Within r2SCAN+rVV10, a t-HfO2 (112) slab in vacuum (P42/nmc, 8 cation layers) (indexing cell 3.6 Å × 3.6 Å × 5.2 Å, H2O uptake of 1 per 36 Å² per side) (remark: not checked against measurements; it may have no barrier to the lower form; sensitive to the arrangement of H; only metastable) is found to have a mean bond length of oxygen with 3 cation neighbours on the face of lower vacuum level E_vac of 2.09 Å, a ⟨q_Bader⟩ of O bound to 3 cations at the lower-E_vac surface of -1.30 e, a mean bond length of OH with 1 nearest-neighbour cation at the face of lower vacuum energy of 1.95 Å and a mean q_Bader of OH bound to 1 cation (face with lower E_vac) of -0.63 e.
Within r2SCAN+rVV10, a free-standing (111) film of 3 cation layers cut from polar orthorhombic (Pca21) Hf0.5Zr0.5O2 (polar axis c, Hf and Zr in alternate planes, with 4 × (O replaced by 2 F) on each face per 45 Å² cell) (remark: not checked against measurements; it may have no barrier to the lower form; only metastable) is found to have an average bond length of 3-fold coordinated O at the positive polar surface of 2.11 Å, a mean Bader charge q_B of μ_3-O at the surface on the positive side of the polarization of -1.30 e, an average bond length of 4-fold coordinated O at the positive polar surface of 2.20 Å and a mean Bader charge q_B of μ_4-O at the surface on the positive side of the polarization of -1.34 e.
Within r2SCAN+rVV10, a slab model of the monoclinic ZrO2 (-101) surface (P21/c, free-standing, 8 cation layers) (2 H2O adsorbed on each surface per 35 Å² cell) (remark: not checked against measurements) is found to have a mean cation–O bond length for 3-coordinate O at the surface of 2.11 Å, an average Bader charge on surface O atoms bonded to 3 cations of -1.32 e, an average M–OH bond length for surface OH coordinated to 1 cation of 2.01 Å, an average q_Bader of surface OH bound to 1 cation of -0.68 e, a ⟨M–OH⟩ bond length for surface OH shared by 2 metal centers of 2.26 Å and an average q_Bader of surface OH bound to 2 cations of -0.70 e.
Within r2SCAN+rVV10, a free-standing α-Al2O3(01-12) slab (corundum, R-3c) with 8 cation layers (4.8 × 4.8 × 13.0 Å cell setting, bare surfaces, lateral lattice parameters relaxed, areas from the unrelaxed slab) (remark: not checked against measurements) is found to have a mean cation–O bond length for 3-coordinate O at the surface of 1.84 Å, an average Bader charge on surface O atoms bonded to 3 cations of -1.65 e, a mean cation–O bond length for 4-coordinate O at the surface of 1.92 Å and an average Bader charge on surface O atoms bonded to 4 cations of -1.68 e.